DFT results

compound; system; functional; remark; result
a-SiO2 (4.1 OH/nm²); "MoCl5 adsorbed on a full inhibitor layer of benzotriazole (bound by benzotriazole + OH* → C6H4N3* + H2O; 2.1 per nm²), surface cell area 1.45 nm²"; transition-state theory on HSE06-D3(BJ)//r²SCAN+rVV10; "not checked against measurements; one patch of a glass that a learned potential made; the slab has a lower form; with estimated vibrations"; "Arrhenius activation energy of molecular desorption (400 °C) 1.06 eV; log10 of the rate constant of molecular desorption in s⁻¹ (250 °C) 7.6; log10 of the rate constant of molecular desorption in s⁻¹ (400 °C) 9.9; log10 of the rate constant of molecular desorption in s⁻¹ (550 °C) 11.3"
bare Cu(111); "HfCl4 adsorbed on a full inhibitor layer of hexanethiol (bound by HexSH → C6H13S* + ½ H2; 6.1 per nm²), less one molecule per cell,, 1.48 nm² cell"; transition-state theory on optB88-vdW//r²SCAN+rVV10; "not checked against measurements; with estimated vibrations"; "Arrhenius activation energy of molecular desorption (250 °C) 0.54 eV; log10 of the rate constant of molecular desorption in s⁻¹ (150 °C) 10.0; log10 of the rate constant of molecular desorption in s⁻¹ (250 °C) 11.3; log10 of the rate constant of molecular desorption in s⁻¹ (350 °C) 12.1"
clean Ru(0001); "Hf(NO3)4 adsorbed on a full inhibitor layer of aniline (bound by aniline → C6H6N* + ½ H2; 1.9 per nm²), surface cell area 1.57 nm²"; transition-state theory on rev-vdW-DF2//r²SCAN+rVV10; "not checked against measurements; with estimated vibrations"; "Arrhenius activation energy of molecular desorption (250 °C) 2.97 eV; log10 of the rate constant of molecular desorption in s⁻¹ (150 °C) -16.6; log10 of the rate constant of molecular desorption in s⁻¹ (250 °C) -9.8; log10 of the rate constant of molecular desorption in s⁻¹ (350 °C) -5.2"
clean Mo(110); chlorotrimethylsilane adsorbed, surface cell area 1.12 nm²; transition-state theory on r²SCAN+rVV10; -; "Arrhenius activation energy of molecular desorption (250 °C) 0.70 eV; log10 of the prefactor of molecular desorption in s⁻¹ (250 °C) 15.8; log10 of the rate constant of molecular desorption in s⁻¹ (150 °C) 7.3; log10 of the rate constant of molecular desorption in s⁻¹ (250 °C) 9.0; log10 of the rate constant of molecular desorption in s⁻¹ (350 °C) 10.1; log10 of the rate constant of molecular desorption in s⁻¹ (450 °C) 10.8"
hydroxylated monoclinic ZrO2 (-111) surface with a bridging OH density of 4.5 nm⁻²; "HfCl4 adsorbed on a full inhibitor layer of bis(dimethylamino)dimethylsilane (bound by SiMe2(NMe2)2 + H* → SiC4H12N* + C2H7N; 2.3 per nm²), less one molecule per cell,, surface cell area 1.33 nm²"; transition-state theory on optB88-vdW//r²SCAN+rVV10; "not checked against measurements; with estimated vibrations"; "Arrhenius activation energy of molecular desorption (250 °C) 2.92 eV; log10 of the rate constant of molecular desorption in s⁻¹ (150 °C) -17.5; log10 of the rate constant of molecular desorption in s⁻¹ (250 °C) -10.8; log10 of the rate constant of molecular desorption in s⁻¹ (350 °C) -6.3"
GaN(0001), with OH on three in four of the top Ga atoms and H2O on the rest; (dimethylamino)trimethylsilane adsorbed, 1.05 nm² cell; transition-state theory on optB88-vdW//r²SCAN+rVV10; "not checked against measurements; the polar slab has an unscreened field; the slab has a lower form"; "Arrhenius activation energy of molecular desorption (250 °C) 0.67 eV; log10 of the rate constant of molecular desorption in s⁻¹ (150 °C) 9.8; log10 of the rate constant of molecular desorption in s⁻¹ (250 °C) 11.4; log10 of the rate constant of molecular desorption in s⁻¹ (350 °C) 12.4; log10 of the rate constant of molecular desorption in s⁻¹ (450 °C) 13.1"
Cu2O(100) with 5.6 bridging OH/nm² (model of native copper oxide); 3-hexyne adsorbed, surface cell area 1.43 nm²; transition-state theory on HSE06-D3(BJ)//r²SCAN+rVV10; not checked against measurements; "Arrhenius activation energy of molecular desorption (250 °C) 0.74 eV; log10 of the rate constant of molecular desorption in s⁻¹ (150 °C) 7.9; log10 of the rate constant of molecular desorption in s⁻¹ (250 °C) 9.7; log10 of the rate constant of molecular desorption in s⁻¹ (350 °C) 10.8; log10 of the rate constant of molecular desorption in s⁻¹ (450 °C) 11.6"
bare C54-TiSi2(001); aniline adsorbed, 1.57 nm² cell; transition-state theory on r²SCAN+rVV10; "not checked against measurements; includes a rearrangement of the surface; the slab has a lower form"; "Arrhenius activation energy of molecular desorption (250 °C) 1.64 eV; log10 of the prefactor of molecular desorption in s⁻¹ (250 °C) 17.8; log10 of the rate constant of molecular desorption in s⁻¹ (150 °C) -1.8; log10 of the rate constant of molecular desorption in s⁻¹ (250 °C) 2.0; log10 of the rate constant of molecular desorption in s⁻¹ (350 °C) 4.5; log10 of the rate constant of molecular desorption in s⁻¹ (450 °C) 6.3"
a-TiO2 (4.1 OH/nm²); "H2 adsorbed on a full inhibitor layer of butylphosphonic acid (bound by BuPO3H2 + OH* → PC4H10O3* + H2O; 3.4 per nm²), surface cell area 1.46 nm²"; transition-state theory on HSE06-D3(BJ)//r²SCAN+rVV10; "r2SCAN+rVV10 missed its lab check on layers' densities and losses; one patch of a glass that a learned potential made"; "Arrhenius activation energy of molecular desorption (250 °C) 0.02 eV; log10 of the rate constant of molecular desorption in s⁻¹ (150 °C) 11.9; log10 of the rate constant of molecular desorption in s⁻¹ (250 °C) 12.0; log10 of the rate constant of molecular desorption in s⁻¹ (350 °C) 12.0; log10 of the rate constant of molecular desorption in s⁻¹ (450 °C) 12.0"
amorphous WO3 with 4.1 OH/nm² (model of the native oxide on W); "tricarbonyl(trimethylenemethane)ruthenium adsorbed on a full inhibitor layer of acetic acid (bound by AcOH + OH* → C2H3O2* + H2O; 3.4 per nm²), less one molecule per cell,, surface cell area 1.46 nm²"; transition-state theory on optB88-vdW//r²SCAN+rVV10; "not checked against measurements; one patch of a glass that a learned potential made; with estimated vibrations"; "Arrhenius activation energy of molecular desorption (250 °C) 0.84 eV; log10 of the rate constant of molecular desorption in s⁻¹ (150 °C) 7.6; log10 of the rate constant of molecular desorption in s⁻¹ (250 °C) 9.5; log10 of the rate constant of molecular desorption in s⁻¹ (350 °C) 10.8"
a-Al2O3 (7.2 OH/nm²); "MoCl5 adsorbed on a full inhibitor layer of acetylacetone (enol) (bound by Hacac + OH* → C5H7O2* + H2O; 3.6 per nm²), surface cell area 1.11 nm²"; transition-state theory on HSE06-D3(BJ)//r²SCAN+rVV10; "not checked against measurements; one patch of a glass that a learned potential made; the adsorbed precursor is ionized, so this holds only at about one per cell; the slab has a lower form; with estimated vibrations"; "Arrhenius activation energy of molecular desorption (400 °C) 0.82 eV; log10 of the rate constant of molecular desorption in s⁻¹ (250 °C) 8.6; log10 of the rate constant of molecular desorption in s⁻¹ (400 °C) 10.4; log10 of the rate constant of molecular desorption in s⁻¹ (550 °C) 11.5"
a-HfO2 (6.7 OH/nm²); "HfCl4 adsorbed on a full inhibitor layer of trimethoxy(phenyl)silane (bound by SiPh(OMe)3 + H* → SiC8H11O2* + CH4O; 2.5 per nm²), surface cell area 1.19 nm²"; transition-state theory on HSE06-D3(BJ)//r²SCAN+rVV10; "not checked against measurements; one patch of a glass that a learned potential made; with estimated vibrations"; "Arrhenius activation energy of molecular desorption (250 °C) 1.02 eV; log10 of the rate constant of molecular desorption in s⁻¹ (150 °C) 6.6; log10 of the rate constant of molecular desorption in s⁻¹ (250 °C) 8.9; log10 of the rate constant of molecular desorption in s⁻¹ (350 °C) 10.5"